Compound, Space group, Case, Theory, Remark, Result
La2CoLiC, P4/mmm, -, HSE06, -, density of electronic states g(E) within roughly 0.2 eV on either side of the Fermi level 0.368 states/eV per atom; G_H 40.77 GPa; modulus of elasticity (Hill average) 104.4 GPa; c11 163.3 GPa; c12 27.01 GPa; c13 20.76 GPa
In3AlN3As, P3m1, -, PBEsol, -, density of electronic states g(E) within roughly 0.2 eV on either side of the Fermi level 0.183 states/eV per atom
SnTe, I4_1md, -, revTPSS, -, density of electronic states g(E) within roughly 0.2 eV on either side of the Fermi level 0.502 states/eV per atom; mean Fermi speed 4.044 10⁵ m/s
HfO, P-62m, -, optB88-vdW, -, density of electronic states g(E) within roughly 0.2 eV on either side of the Fermi level 0.031 states/eV per atom
AlSnAu2Y, P4/nmm, in the unit cell of YAu2GaAl, LAK, doubtful, density of electronic states g(E) within roughly 0.2 eV on either side of the Fermi level 0.262 states/eV per atom
Cu5Al, P2/m, -, TM, -, density of electronic states g(E) within roughly 0.2 eV on either side of the Fermi level 0.292 states/eV per atom
CoFe6, R-3m, -, PBEsol, -, density of electronic states g(E) within roughly 0.2 eV on either side of the Fermi level 1.666 states/eV per atom
Co6MoTi, P-6m2, "(0001) biaxial strain, ε_∥ = -3%, ε_⊥ = 0", PBEsol, -, density of electronic states g(E) within roughly 0.2 eV on either side of the Fermi level 0.834 states/eV per atom; energy difference ΔE with respect to the unstrained lattice 46.01 meV/atom; average in-plane stress (tensile positive) -23.22 GPa
GaTa2C MAX phase, P6_3/mmc, "(0001) biaxial strain, ε = +1%", LDA, -, density of electronic states g(E) within roughly 0.2 eV on either side of the Fermi level 0.411 states/eV per atom
PtRuTa2, Cmmm, "under uniaxial strain of +1.6% in the [001] direction, other dimensions fixed", r2SCAN-L, -, density of electronic states g(E) within roughly 0.2 eV on either side of the Fermi level 0.550 states/eV per atom
Au5Ir, Cmmm, -, r²SCAN, -, density of electronic states g(E) within roughly 0.2 eV on either side of the Fermi level 0.591 states/eV per atom
FeV2Ti, Immm, -, HSE06, -, density of electronic states g(E) within roughly 0.2 eV on either side of the Fermi level 0.417 states/eV per atom; mean Fermi speed 5.561 10⁵ m/s